Simulation summary

interstitial Cl in the subsurface of Si-terminated C54-TiSi₂(111) (axes a < b < c, 1.5 Cl atoms/nm², most stable site 2.15 to 4.3 Å deep) was studied in rev-vdW-DF2 (remark: the clean surface is partly reconstructed; metastable, as a structure with a displaced host atom lies over 1 eV lower), where its height of Cl above the clean surface's top atoms equals -2.96 Å, its distance from Cl to the nearest Si equals 2.32 Å, its distance from Cl to the nearest Ti equals 2.39 Å and its Bader charge of Cl equals -0.96 e.